RhAg<sub>2</sub>Zn<sub>5</sub> (I4/mmm) by DFT (r2SCAN) → plasma frequency 6.41 eV, Fermi-surface rms average of v<sub>F</sub> 9.34 ×10⁵ m/s, interconnect figure of merit ρλ 11.5 ×10⁻¹⁶ Ω m², lowest free-carrier plasma energy 4.96 eV, maximum plasma energy ħω_p 7.02 eV, resistivity–mean free path product along the best axis 9.71 ×10⁻¹⁶ Ω m²
KAgAuBr6 (P1) by r2SCAN+rVV10 → absolute value of the spin moment μ<sub>S</sub> at the Ag site (SOC included) 0.28 Bohr magnetons, spin contribution to the total magnetic moment with SOC 0.99 μB per formula unit
CaSbAsO6 (P-31c) by DFT (r2SCAN) → effective mass of conduction electrons within the a–b plane 0.40 mₑ, conduction-band effective mass along c 0.60 mₑ
Ba<sub>3</sub>InO (Pm-3m) by r2SCAN+rVV10 → interband ε<sub>2</sub> at 0.5 eV 24, interband ε<sub>2</sub> at 0.75 eV 10, interband ε<sub>2</sub> at 1 eV 8.6, interband ε<sub>2</sub> at 1.25 eV 8.2, interband ε<sub>2</sub> at 1.5 eV 9.3, interband ε<sub>2</sub> at 2 eV 8.9
azurite Cu<sub>3</sub>(CO<sub>3</sub>)<sub>2</sub>(OH)<sub>2</sub> by DFT (r2SCAN) → enthalpy of formation -1.10 eV per atom [experimental value: formation enthalpy -1632.2 kJ/mol (azurite, 298 K)]
Mg<sub>2</sub>ZnRuO<sub>6</sub> (R3) by DFT (r2SCAN) → average QTAIM charge of Mg 1.76 e, average QTAIM charge of Zn 1.40 e, average QTAIM charge of Ru 2.22 e, average QTAIM charge of O -1.19 e
HfTa2Ru3 (P4/mmm) by DFT (r2SCAN) → wavelength of the dip in reflectivity 690 nm, reflectance at the local minimum of the reflection spectrum 42 %
BaCaLa<sub>2</sub>Rh (P4/mmm) by DFT (r2SCAN) → Fermi-level density of states 0.87 per eV per atom
Ba<sub>2</sub>Pd<sub>2</sub>Ga (Fdd2) by DFT (r2SCAN) → main component V<sub>zz</sub> of the EFG tensor at Ba -13.1 ×10²¹ V/m², electric field gradient asymmetry η at the barium nucleus 0.72, Ba quadrupolar coupling constant C<sub>Q</sub> (absolute value) 75.0 MHz, highest nuclear quadrupole resonance frequency of barium 40.6 MHz, main component V<sub>zz</sub> of the EFG tensor at Pd -10.8 ×10²¹ V/m², electric field gradient asymmetry η at the palladium nucleus 0.77
Yb₃SbIBr₂ (P4/mmm, no. 123) by r2SCAN+rVV10 → Yb–Br nearest-neighbor distance 2.99 Å, Yb–Sb nearest-neighbor distance 2.99 Å, Yb–I nearest-neighbor distance 3.06 Å
Pt<sub>3</sub>B<sub>2</sub> (R-3c) by DFT (r2SCAN) → mean atoms-in-molecules (AIM) basin volume for Pt 16.4 Å3, mean atoms-in-molecules (AIM) basin volume for B 6.2 Å3
AgVWO<sub>6</sub> (P-31c) by DFT (r2SCAN) → B<sub>0</sub> 91 GPa
Ba<sub>3</sub>RhIn (C2/m) by DFT (r2SCAN) → average QTAIM charge of Ba 1.01 e, average QTAIM charge of Rh -1.63 e, average QTAIM charge of In -1.41 e
Ba<sub>4</sub>CaInAl<sub>5</sub> (P-6m2) by DFT (r2SCAN) → enthalpy of formation -0.35 eV per atom
TaVBr<sub>6</sub> (P-31m) by r2SCAN+U+rVV10 → VB1–VB2 splitting in the spin channel of the VBM 0.81 eV
Sr<sub>3</sub>Rh<sub>4</sub>Bi<sub>4</sub> (I-43m) by r2SCAN+rVV10 → net magnetization 0.18 μB per atom
Er3Pt2Ga9 (Immm) by DFT (r2SCAN) → free-carrier plasma energy without interband screening 4.14 eV, minimum unscreened plasma energy over polarizations 2.83 eV, energy of the lowest plasmon mode 14.95 eV, solar absorptivity of the opaque material 42 %, visible light transmittance of a 10 nm film 18 %, bandwidth of hyperbolic dispersion 0.03 eV
Sr<sub>2</sub>CaGa<sub>2</sub>Ge<sub>2</sub> (Immm) by DFT (r2SCAN) → CIELAB lightness L* 72, CIE a* -1, CIELAB b* (+ yellow, − blue) -5, colour coordinate C* (CIELAB) 5
ScZr<sub>2</sub>Ir<sub>4</sub>Zn (R-3m) by DFT (r2SCAN) → Zr–Ir nearest-neighbor distance 2.73 Å, Sc–Ir nearest-neighbor distance 2.74 Å, Ir–Zn nearest-neighbor distance 2.79 Å
V6IrSn (Pm-3) by DFT (r2SCAN) → volume-normalised absorption cross-section of a small spherical particle in water over 400–700 nm 10 μm²/μm³, volume-normalised absorption cross-section of a small spherical particle in water over 700–1350 nm 2.9 μm²/μm³
SrCd<sub>2</sub>P<sub>2</sub> (P-3m1) by DFT (r2SCAN) → main component V<sub>zz</sub> of the EFG tensor at P -0.68 ×10²¹ V/m², electric field gradient asymmetry η at the phosphorus nucleus 0.00
CaY2CuAu2In3 (Amm2) by DFT (r2SCAN) → B<sub>0</sub> 79 GPa
NaNiH3 (Pm-3m) by hybrid DFT (HSE06) → computed VBM–CBM gap 2.17 eV
TlTeF<sub>5</sub> (Pnma) by r2SCAN+rVV10 → m*<sub>h</sub>,b 1.9 mₑ, hole effective mass along a 3.3 mₑ, hole mass parallel to the c-axis 3.7 mₑ